Q: What does HSE06 give for La_{Hf}-Mg_{Hf} in polar orthorhombic hafnium dioxide (space group Pca21, orthorhombic) (ground-state structure at each charge state q) (remark: not checked against measurements)?
A: The change in formation energy at a hydrostatic volume change of -1.5% (charge -1, Fermi level at the valence band top) is 249 meV, the change in formation energy at a hydrostatic volume change of +1.5% (charge -1, Fermi level at the valence band top) is -249 meV, the change in formation energy at -2% biaxial strain in the (001) plane (charge -1, Fermi level at the valence band top) is 270 meV, the change in formation energy at +2% biaxial strain in the (001) plane (charge -1, Fermi level at the valence band top) is -345 meV, the change in formation energy at -1% strain under uniaxial stress along [100] (charge -1, Fermi level at the valence band top) is 44 meV and the change in formation energy at +1% strain under uniaxial stress along [100] (charge -1, Fermi level at the valence band top) is -49 meV.

Q: What does HSE06 give for B_{Si}-Be_{Si} in 4H-silicon carbide (ground-state structure at each charge state q) (remark: the pair may not be bound; not checked against measurements)?
A: The change in formation energy at a hydrostatic volume change of -1.5% (charge -2, Fermi level at the valence band top) is -136 meV, the change in formation energy at a hydrostatic volume change of +1.5% (charge -2, Fermi level at the valence band top) is 124 meV, the change in formation energy at -2% biaxial strain in the (001) plane (charge -2, Fermi level at the valence band top) is -546 meV, the change in formation energy at +2% biaxial strain in the (001) plane (charge -2, Fermi level at the valence band top) is 61 meV, the change in formation energy at -1% strain under uniaxial stress along [100] in the most favourable orientation (charge -2, Fermi level at the valence band top) is -214 meV and the change in formation energy at +1% strain under uniaxial stress along [100] in the most favourable orientation (charge -2, Fermi level at the valence band top) is -30 meV.

Task: estimate the HSE06 result for Be_{Ga}-F_{N} in hexagonal gallium(III) nitride (ground-state structure at each charge state q) (remark: not checked against measurements).
Answer: change in formation energy at a hydrostatic volume change of -1.5% (charge +1, Fermi level at the valence band top) -29 meV, change in formation energy at a hydrostatic volume change of +1.5% (charge +1, Fermi level at the valence band top) 21 meV, change in formation energy at -2% biaxial strain in the (001) plane (charge +1, Fermi level at the valence band top) 36 meV, change in formation energy at +2% biaxial strain in the (001) plane (charge +1, Fermi level at the valence band top) 31 meV, change in formation energy at -1% strain under uniaxial stress along [100] in the most favourable orientation (charge +1, Fermi level at the valence band top) 10 meV and change in formation energy at +1% strain under uniaxial stress along [100] in the most favourable orientation (charge +1, Fermi level at the valence band top) 2 meV

Task: estimate the HSE06 result for a Tc substitutional on Ga in ZB GaAs (most favourable atomic arrangement for each defect charge).
Answer: change in formation energy at a hydrostatic volume change of -1.5% (charge 0) -14 meV, change in formation energy at a hydrostatic volume change of +1.5% (charge 0) 16 meV, change in formation energy at -2% biaxial strain in the (001) plane (charge 0) -26 meV, change in formation energy at +2% biaxial strain in the (001) plane (charge 0) 22 meV, change in formation energy at -1% strain under uniaxial stress along [110] (charge 0) -6 meV and change in formation energy at +1% strain under uniaxial stress along [110] (charge 0) 5 meV

Task: estimate the HSE06 result for Ca_{La}-Ca_{La} in rhombohedral lanthanum aluminum oxide (ground-state structure at each charge state q) (remark: rough, as the host's stress is far from linear; not checked against measurements).
Answer: change in formation energy at a hydrostatic volume change of -1.5% (charge 0) -8 meV, change in formation energy at a hydrostatic volume change of +1.5% (charge 0) -5 meV, change in formation energy at +2% biaxial strain in the (001) plane (charge 0) 36 meV, change in formation energy at -1% strain under uniaxial stress along [100] in the most favourable orientation (charge 0) -62 meV and change in formation energy at +1% strain under uniaxial stress along [100] in the most favourable orientation (charge 0) -14 meV

Task: estimate the HSE06 result for Be_{Ga}-S_{O} in monoclinic gallia (ground-state structure at each charge state q) (remark: not checked against measurements).
Answer: change in formation energy at a hydrostatic volume change of -1.5% (charge +1, Fermi level at the valence band top) 24 meV, change in formation energy at a hydrostatic volume change of +1.5% (charge +1, Fermi level at the valence band top) -28 meV, change in formation energy at -2% biaxial strain in the (001) plane (charge +1, Fermi level at the valence band top) -167 meV, change in formation energy at +2% biaxial strain in the (001) plane (charge +1, Fermi level at the valence band top) 247 meV, change in formation energy at -1% strain under uniaxial stress along [100] (charge +1, Fermi level at the valence band top) -72 meV and change in formation energy at +1% strain under uniaxial stress along [100] (charge +1, Fermi level at the valence band top) 74 meV

Q: What does HSE06 give for Se on Si's site next to interstitial Ni in diamond cubic Si (space group Fd-3m) (in its lowest form at each charge)?
A: The change in formation energy at a hydrostatic volume change of -1.5% (charge +2, Fermi level at the valence band top) is 102 meV, the change in formation energy at a hydrostatic volume change of +1.5% (charge +2, Fermi level at the valence band top) is -99 meV, the change in formation energy at -2% biaxial strain in the (001) plane in the most favourable orientation (charge +2, Fermi level at the valence band top) is 307 meV, the change in formation energy at +2% biaxial strain in the (001) plane in the most favourable orientation (charge +2, Fermi level at the valence band top) is 135 meV, the change in formation energy at -1% strain under uniaxial stress along [110] in the most favourable orientation (charge +2, Fermi level at the valence band top) is 169 meV and the change in formation energy at +1% strain under uniaxial stress along [110] in the most favourable orientation (charge +2, Fermi level at the valence band top) is 20 meV.

Q: What does HSE06 give for N_{O}-Y_{Al} in alpha-aluminium oxide (space group R-3c, rhombohedral) (ground-state structure at each charge state q) (remark: the pair may not be bound; not checked against measurements)?
A: The change in formation energy at a hydrostatic volume change of -1.5% (charge -1, Fermi level at the valence band top) is 403 meV, the change in formation energy at a hydrostatic volume change of +1.5% (charge -1, Fermi level at the valence band top) is -396 meV, the change in formation energy at -2% biaxial strain in the (001) plane (charge -1, Fermi level at the valence band top) is 1006 meV, the change in formation energy at +2% biaxial strain in the (001) plane (charge -1, Fermi level at the valence band top) is -1163 meV, the change in formation energy at -1% strain under uniaxial stress along [100] in the most favourable orientation (charge -1, Fermi level at the valence band top) is 160 meV and the change in formation energy at +1% strain under uniaxial stress along [100] in the most favourable orientation (charge -1, Fermi level at the valence band top) is -217 meV.